Calculated properties

With r2SCAN, we obtain for a near-interface C dangling bond with three Si neighbours in SiO2 on the polar 4H-SiC surfaces (0.8 Å into the 4H-SiC from interface 2, the C face, (000-1), of 4H-SiC against SiO2, total charge +1, reaction: C-F → bare C + F in a nearby bond) (remark: one path at one site in one model; not checked against measurements) an energy of the transition state relative to the neutral passivated site alone and a hole at the valence edge of 4H-SiC of 3.70 eV and an energy of the final state relative to the neutral passivated site alone and a hole at the valence edge of 4H-SiC of 3.48 eV.

With HSE06 on r2SCAN+rVV10 geometries, we obtain for t-phase Hf0.5Zr0.5O2 (P42/nmc) with 3.12% Ba (cation-site basis) and 1.56% compensating O vacancies (O-site basis) (clamped to the polar phase's (001) plane at +1% biaxial strain, in its own lowest orientation, one quasi-random Zr16Hf15BaO63 cell) (remark: the same calculation in r2SCAN+rVV10 missed its lab check; the tetragonal cell is distorted, and is tetragonal only on average) an energy above the polar Pca2_1 film of 54.2 meV per formula unit.

Calculations on a Na_{B} center in c-boron nitride (charge +1, 3 unpaired electrons) with PBEsol (partly with r2SCAN force constants) + T-matrix (remark: not checked against measurements; the defect's scattering is probably a little low; a charged defect's resonance can depend on the cell's size; leaves out scattering by the defect's spin or reorientation; from a small supercell, whose images affect the defect strongly) yield a first (lowest) phonon-scattering resonance frequency, from phase shifts, whether sharp or broad of 4.9 THz.

Calculations on the loss of one H atom from adsorbed SiH4 to the Ir(211) surface, leaving SiH3* and H*, at a fluorine precoverage of 14.6 atoms per nm² (1.09 nm² cell) with rev-vdW-DF2 (remark: the layer has a lower arrangement that the search missed; counts from the reactant's rearranged layer; the top may be too high, as its layer is in a higher form than the reactant's; the barrier may be too low, as DFT didn't follow the whole path) yield a length of the breaking Si-H bond in the transition state of 1.97 angstrom, a transition-state imaginary-mode wavenumber with immobile slab atoms, sign dropped of 218 cm-1, a net QTAIM charge on the adsorbate in the transition state of 0.58 e and a zero-point energy correction to the forward activation energy of -0.04 eV.

With ωB97M-V/SMD//B3LYP-D4 with 12 explicit outer waters and a learned potential's vibrations, we obtain for the aqueous conversion of [Ce(C2HO4)(H2O)8]³⁺ (tricapped trigonal prismatic, singlet, ligand bound by 1 carboxyl O, protonated at carboxyl O) to [Ce(C2HO4)(H2O)6]³⁺ (square antiprismatic, singlet, ligand bound by 2 carboxyl O, protonated at carboxyl O) (balanced by liquid water; ligand, in any protonation state: oxalate) (remark: not checked against measurements; unsure by about 10 kJ/mol) a standard Gibbs energy change at 25 °C of 22.0 kJ mol⁻¹.

Calculations on gaseous Hf(NCO)3 (name: tris(isocyanato)hafnium) with binary-encounter-Bethe (BEB) theory on G0W0 levels//ωB97X-D3(BJ) (remark: not checked against measurements) yield a total EI cross section (50 eV) of 16.1 Å², a total EI cross section (70 eV) of 17.7 Å², a total EI cross section (100 eV) of 17.9 Å², a total EI cross section (200 eV) of 15.0 Å², a total EI cross section (500 eV) of 9.23 Å² and a total EI cross section (1000 eV) of 5.71 Å².

With LAK on r2SCAN geometries, we obtain for an O atom (bonded to 4 In at 2.09 to 2.21 Å) in non-crystalline In2O3 (defect-free, quenched sample 5) (remark: such values missed their lab check; a learned potential made the glass) a C_Q (e²qQ/h) of ¹⁷O of 1.54 MHz.

Calculations on a C atom (bonded to 3 H and C; one of 2 alike) of intact adsorbed SiH3(NEt2) on pristine Cu(111) (coverage 1.14 per nm²) with r2SCAN ΔSCF on r2SCAN+rVV10 geometries (remark: its lab check passed, but had no case like this; the hole is probably overscreened in this small cell) yield a C 1s core-level binding energy (CLBE, Fermi-level reference, aligned to one measured peak) of 284.85 eV.

Calculations on the reaction 3 MoO2Br2(g) + 8 CH3OH(g) → Mo(s) + 2 MoOBr3(g) + 8 HCHO(g) + 4 H2(g) + 4 H2O(g) with optB88-vdW//rev-vdW-DF2 (remark: this method missed its lab check, putting depositions too far uphill) yield an electronic energy change of the reaction, ΔE of 9.77 eV, a Gibbs free energy change at 200 °C for gaseous reactants and products each at 1 bar of 3.74 eV, a Gibbs free energy change at 300 °C for gaseous reactants and products each at 1 bar of 2.79 eV and a Gibbs free energy change at 400 °C for gaseous reactants and products each at 1 bar of 1.82 eV.

With LDA on r2SCAN+rVV10 geometries, we obtain for a metal-ferroelectric-metal stack of (001)-oriented Pca2_1 Hf0.5Zr0.5O2 and Si-terminated CoSi2(001) at zero bias (8 cation planes thick, ordered alloy, fluorite-type CoSi2 strained to fit the film, abrupt single-domain model, polarization counted from cubic fluorite, with 1/2 O removed and 1/2 F added for each outermost cation at its top interface, polarized away from the top interface) (remark: not checked against measurements; the electrode is strained by up to 5.1%; includes any change in the interface's reconstruction) an energy change from the stoichiometric interface (relative to O2 and F2 at 0 K, uncorrected) of 0.65 eV per O replaced.

Calculations on interstitial C in monoclinic ZrO2 [P21/c] (net spin 1 μB at charge -1 and 0 μB at charge -2, in a metastable form at charge -2) with HISS (remark: one charge is never the lowest (negative U); the host also self-traps holes; such values missed their lab check) yield a luminescence band width at 0 K for capture of a hole by the defect with charge -2 of 0.59 eV.

With DD-r2SCAN, we obtain for a v_{Sc} center in cubic scandium oxide (on the Sc site with 6 O neighbours at a mean 2.12 Å, net spin 1 μB at charge +2 and 0 μB at charge +1) (remark: the same atoms are lower as another defect; the spin is unsure; may be a broken-symmetry spin state; such values missed their lab check) a vertical emission energy for radiative electron capture at charge state +2 of 4.06 eV, an E_opt (vertical), electron photoionization to the conduction band from charge +1 of 6.68 eV and a vertical photoionisation energy for hole release from charge state +2 of 2.65 eV.

Calculations on the reaction Si3H8* + Cl* → SiH3SiH2SiH2* + HCl* on Ru/Si-terminated CsCl-type RuSi(110) precovered with 7.2 Cl per nm² (0.97 nm² cell) with optB88-vdW//rev-vdW-DF2 (remark: not checked against measurements; the surface itself rearranges; the layer rearranges into a higher form than its reference, and a lower one may exist; it may split as it lands; an adsorbed state may be short-lived) yield a ΔE of reaction with adsorbates at infinite separation of 1.06 eV.

Calculations on Mg diffusing by the vacancy mechanism in dimolybdenum carbide [Pbcn] (on Mo's site, paired with a vacancy of Mo, axes a < c < b) with PBEsol on r2SCAN geometries (remark: the same calculation in r2SCAN missed its lab check) yield an extrinsic diffusion activation energy (fixed vacancy concentration) of 2.75 eV.

Calculations on a C atom (in a molecule with no bond to the surface; bonded to 2 H, N and C; one of 4 alike) of intact adsorbed Zr(NEtMe)4 on (101) face of alpha-cristobalite SiO2 carrying 4.9 hydroxyls per square nanometre as single silanols (coverage 0.61 per nm²) with HSE06 ΔSCF on r2SCAN+rVV10 geometries (remark: not checked against measurements; at best metastable, as a reacted form is lower) yield a C 1s core-electron binding-energy shift referenced to the C with 2 H, N and C neighbours in gas-phase TEMAZr of 0.16 eV.

Calculations on a single Zr adatom at an A step (with a square microfacet) of Rh(111) with transition-state theory on r2SCAN+rVV10 with PBEsol's prefactor (remark: this method missed its lab check on barriers; the slab's magnetism may be an artefact; the prefactor is assumed, and may be tenfold off) yield an exchange-mediated step-descent rate per path, 25 °C of 2.6e+06 s⁻¹, an exchange-mediated step-descent rate per path, 100 °C of 4.1e+07 s⁻¹, an exchange-mediated step-descent rate per path, 250 °C of 9.4e+08 s⁻¹ and an exchange-mediated step-descent rate per path, 400 °C of 5.3e+09 s⁻¹.

Calculations on Be on Si's site in 4H-SiC [P63mc] (4H polytype, charge -1, spin 1/2, on the hexagonal site of Si, about Cs symmetry, nucleus: C with 1 Be at 1.83 Å and 3 Si at 1.84 to 1.85 Å, 3.23 Å from the atom with the most spin) with HSE06 yield a ¹³C isotropic hyperfine parameter a_iso of 7.51 MHz, a dipolar ¹³C hyperfine coupling constant T (A∥ = a_iso + 2T) of 3.45 MHz, a net unpaired spin inside the atomic Voronoi polyhedron of 0.030 electrons, a net s-electron spin within the atom's projector augmented-wave sphere of 0.002 electrons and a p-projected spin magnetization within the atom's PAW sphere of 0.017 electrons.

With r2SCAN, we obtain for a Ga atom (bonded to 4 O; 3.01 Å from the defect) at an O vacancy (charge 0; the missing O was bonded to 3 In; nearest metals In at 1.7 Å, In at 2.0 Å, In at 2.3 Å, Ga at 3.0 Å and Ga at 3.5 Å) in amorphous In-Ga-Zn oxide (In:Ga:Zn = 3:2:1) (remark: not checked against measurements; a learned potential made the glass; with the core hole its sign may differ) an initial-state Ga 1s core-level binding energy shift relative to the Ga average in the defect-free film of -0.35 eV and a change in the atom's initial-state Ga 1s binding energy on introducing the defect of 0.10 eV.

With LAK on r2SCAN geometries, we obtain for a Ga atom (bonded to 5 O at 1.84 to 2.10 Å) in amorphous Ga-Zn oxide (Ga:Zn = 2:1) (defect-free, quenched sample 8) (remark: such values missed their lab check; a learned potential made the glass) a C_Q(⁷¹Ga) of -18.6 MHz.

Calculations on Li_{Ga}–v_{N} in wurtzite gallium nitride [P6_3mc] (charge 0, spin 1/2, about Cs symmetry, nucleus: Ga with 3 N at 1.90 to 1.91 Å, with the most spin, mean of 2 alike) with r2SCAN on HSE06 geometries (remark: this charge is never the stable one) yield a ⁶⁹Ga quadrupole coupling constant of 70.6 MHz and a net unpaired spin inside the atomic Voronoi polyhedron of 0.193 electrons.

Calculations on an O vacancy holding one H in amorphous In-Hf-Zn oxide (In:Hf:Zn = 3:1:2) (charge -1, with H bonded to In at 1.76 Å, and 2.39 Å from the nearest O) with r2SCAN (remark: a learned potential made the glass; this method's wavenumbers just missed their lab check) yield a highest-frequency H vibrational mode (harmonic) of 1685 cm-1 and a net charge on H by Bader partitioning of -0.44 e.

Calculations on an In atom (bonded to 5 O at 2.10 to 2.18 Å) in non-crystalline In–Ga–Zn oxide with [In]:[Ga]:[Zn] = 4:1:1 (defect-free, quenched sample 5) with r2SCAN with semicore states (remark: such values missed their lab check, which had only other elements; a learned potential made the glass) yield an indium-115 quadrupolar coupling C_Q of -187 MHz.

With r2SCAN ΔSCF on r2SCAN+rVV10 geometries, we obtain for a surface Co atom (bonded to 9 Co, and to Ga of the adsorbate; level with the adsorbate-free surface's top heavy atom; one of 3 alike) beside the adsorbed product of the step GaMe3 → GaMe2* + Me* on pristine Co(0001) (coverage 1.19 per nm²) (remark: its lab check passed, but had no case like this; the product may have lower forms; about the mean of a spin-split line) a Co 2p3/2 CLS relative to the substrate component of -0.04 eV, an initial-state Co 2p3/2 chemical shift referenced to the substrate signal of -0.10 eV and a screening component of the substrate-referenced cobalt 2p3/2 binding-energy shift of 0.06 eV.

Calculations on the reaction Si-H* + Ta(NMe2)5 → Si-NMe2* + TaH(NMe2)4 (ligand's swap with surface hydrogen) on H:Si(100)-2×1 with both atoms of every dimer singly terminated (1.18 nm² cell) with transition-state theory on r2SCAN+rVV10 (remark: not checked against measurements) yield a decadic logarithm of the unimolecular rate constant (s⁻¹) for reaction of the adsorbed complex at 100 °C of -5.6, a decadic logarithm of the unimolecular rate constant (s⁻¹) for reaction of the adsorbed complex at 200 °C of -1.9, a decadic logarithm of the unimolecular rate constant (s⁻¹) for reaction of the adsorbed complex at 300 °C of 0.5 and a decadic logarithm of the unimolecular rate constant (s⁻¹) for reaction of the adsorbed complex at 400 °C of 2.1.